Computed values

formula  symmetry  method  mean distance from Cd to its 3 nearest neighbours [Å]
orthorhombic ordered BaZn0.75Cd0.25Sn  Imm2  r2SCAN  2.808